DFT results

Crystal  Space group  Functional  Result
CrKCl2  C2/m  r2SCAN+rVV10  volume per atom 26.1 A^3/atom
Rb2AgFeCl6  C2/m  r2SCAN+U+rVV10  mass density 3.56 g/cc; energy relative to competing phases -23 meV atom⁻¹
Ba3ScS4Br  I4/mcm  DFT (PBE)  volume per atom 29.4 A^3/atom
TlThF5  Cmcm  r2SCAN meta-GGA  formation enthalpy -3.70 eV per atom